- ZrAu₂K₂Te₄ (C222, no. 21): BLYP ΔHf -0.84 eV/atom
- Zn₂PdTa (P4/mmm, no. 123): SevenNet-0 (machine-learned potential) (remark: doubtful: it relaxed to a cell whose proportions differ from the given one's by over 8%) average volume per atom 15.4 Å^3/atom
- GaInYN₃, (100) slab, roughly 11 angstroms thick, using the ordered phase's crystallographic axes, outermost nitrogen atoms replaced by antimony: HISS calculated direct band gap 1.421 eV
- IrSF (P3m1, no. 156): EV93 direction-averaged optical dielectric constant 8.880, mean long-wavelength refractive index 2.980, optical birefringence (extraordinary minus ordinary) -1.399